First-principles data

hexagonal LiICl₂ in P6₃/mmc was studied in DFT-PBEsol (remark: without LO-TO splitting), where its highest optical phonon frequency at Γ equals 299 1/cm.

Within DFT-PBEsol, orthorhombic Hg₂Cd₂SeTe₃ in Fmm2 (remark: without LO-TO splitting) is found to have a highest optical phonon frequency at Γ of 175 1/cm.